Calculated properties

At the DD-r2SCAN level, a Pd-on-In substitution (Pd_In) in bixbyite In2O3 [Ia-3, #206] (In site in a shell of 6 O, mean radius 2.18 Å, charge states +1 and 0 with net moments of 0 μB and 1 μB respectively) shows a mass-weighted lattice relaxation ΔQ between the +1 and 0 charge states of 2.22 amu^½ Å and a largest atom displacement on changing charge state, +1/0 of 0.26 Å. According to HSE06, a B–Pt defect pair (B_Si–Pt_Si) in Si (M_tot = 0 μ_B at q = +1, M_tot = 1 μ_B at q = 0) has a mass-weighted lattice relaxation ΔQ between the +1 and 0 charge states of 1.32 amu^½ Å and a largest atom displacement on changing charge state, +1/0 of 0.07 Å. At the r2SCAN level, a Ca–vacancy defect pair (Ca_Al–V_Al) in AlN (M_tot = 2 μ_B at q = +2, M_tot = 1 μ_B at q = +1) (remark: the same atoms are lower as another defect) shows a mass-weighted lattice relaxation ΔQ between the +2 and +1 charge states of 1.22 amu^½ Å and a largest atom displacement on changing charge state, +2/+1 of 0.13 Å. According to DD-r2SCAN, a Ti–N defect pair (Ti_Hf–N_i) in monoclinic HfO2 (M_tot = 1 μ_B at q = +2, M_tot = 0 μ_B at q = +1) has a mass-weighted lattice relaxation ΔQ between the +2 and +1 charge states of 3.38 amu^½ Å and a largest atom displacement on changing charge state, +2/+1 of 0.51 Å. According to HSE06, a Ga–H defect pair (Ga_Al–H_i) in α-Al2O3 [R-3c, #167] (spin magnetic moments of 0 and 1 μB in charge states +1 and 0, respectively, metastable in charge state +1) (remark: one charge is never the lowest (negative U)) has a mass-weighted lattice relaxation ΔQ between the +1 and 0 charge states of 2.21 amu^½ Å and a largest atom displacement on changing charge state, +1/0 of 1.03 Å. According to HSE06, Mg on Si's site in 3C-SiC [F-43m] (net spin 2 μB at charge 0 and 1 μB at charge -1) has a mass-weighted lattice relaxation ΔQ between the 0 and -1 charge states of 0.81 amu^½ Å and a largest atom displacement on changing charge state, 0/-1 of 0.05 Å.